Calculated properties

[ωB97M-V//ωB97X-D3(BJ)] gaseous Nb(OH), name: hydroxoniobium: Nb 5s component of the MO hosting the attached electron after geometry relaxation of the anion = 88 %, portion of the geometry-optimised anion's extra-electron orbital falling outside the shells occupied in the free atoms = 8 %, r_rms of the extra electron's orbital in the relaxed anion = 2.8 Å
[ωB97M-V//ωB97X-D3(BJ)] gaseous Nb(NEt2), name: (diethylamido)niobium: Nb 5s component of the MO hosting the attached electron after geometry relaxation of the anion = 86 %, portion of the geometry-optimised anion's extra-electron orbital falling outside the shells occupied in the free atoms = 9 %, r_rms of the extra electron's orbital in the relaxed anion = 2.9 Å